{"compound": "trimolybdenum phosphide", "space_group": "I-42m", "system": "+1% (001) biaxial strain", "method": "DFT-PBE", "relative change in the (001) interplanar spacing [%]": -0.860}
{"compound": "YSc2InN4", "space_group": "I-4m2", "system": "-0.75% (001) biaxial strain", "method": "DFT-r2SCAN", "relative change in the (001) interplanar spacing [%]": 0.524}
{"compound": "TaMoCo6", "space_group": "P4/mmm", "system": "+4.5% biaxial strain in the (001) plane", "method": "DFT-PBE", "relative change in the (001) interplanar spacing [%]": -4.209}
{"compound": "ScInAl2N4", "space_group": "I-4", "system": "-2% (001) biaxial strain", "method": "DFT-PBEsol", "relative change in the (001) interplanar spacing [%]": 2.702}
{"compound": "PdPbBi", "space_group": "I4mm", "system": "+1% (001) biaxial strain", "method": "PBE+D3(BJ)", "relative change in the (001) interplanar spacing [%]": -0.976}
{"compound": "Li2SrNb2O7", "space_group": "I4/mmm", "system": "+3% biaxial strain in the (001) plane", "method": "DFT-PBEsol", "relative change in the (001) interplanar spacing [%]": -3.764}
{"compound": "Cd2ZnS2Se", "space_group": "I-4m2", "system": "+0.5% biaxial strain in the (001) plane", "method": "DFT-PBEsol", "relative change in the (001) interplanar spacing [%]": -0.690}
{"compound": "MgTaNbO6", "space_group": "P-421m", "system": "-2.4% biaxial strain in the (001) plane", "method": "DFT-PBEsol", "relative change in the (001) interplanar spacing [%]": 1.690}